DFT results

Compound & Symmetry & System & Theory & Upper cut-off frequency enclosing 50% of the integrated spectral thermal conductivity κ(ω) [cm-1] & Upper cut-off frequency enclosing 90% of the integrated spectral thermal conductivity κ(ω) [cm-1] \\
\hline
Cu$_2$Te$_2$O$_5$Br$_2$ & P-4 & absolute temperature 300 K & DFT (r2SCAN) & 28 & 165 \\
double perovskite Ca$_2$MgTeO$_6$ & - & absolute temperature 300 K & DFT (r2SCAN) & 81 & 171 \\
Yb$_2$CuGe$_4$O$_{12}$ & P-1 & absolute temperature 300 K & DFT (r2SCAN) & 52 & 176 \\
CaMn$_2$O$_4$ & Pbcm & absolute temperature 600 K & r2SCAN+U & 84 & 490 \\
delafossite silver indium oxide & - & absolute temperature 300 K & DFT (r2SCAN) & 80 & 177 \\
Ba$_2$La$_2$Mn$_4$O$_{11}$ & Cmmm & absolute temperature 600 K & r2SCAN+U & 61 & 306 \\
Ba$_6$CeO$_8$ & Fm-3m & absolute temperature 300 K & DFT (r2SCAN) & 50 & 309 \\
ordered Ga$_{0.25}$Al$_{0.75}$N & P-43m & absolute temperature 600 K & DFT (r2SCAN) & 142 & 348 \\
ZnFeCrO4 & Imma & at 600 K & r2SCAN+U & 67 & 205 \\
Cu$_2$Cr$_3$GeS$_8$ & R-3m & absolute temperature 600 K & DFT (r2SCAN) & 46 & 98 \\
MgSO4 & Pnma & at 600 K & DFT (r2SCAN) & 67 & 210 \\
SrCa$_4$P$_8$ & C2/m & absolute temperature 600 K & DFT (r2SCAN) & 63 & 173 \\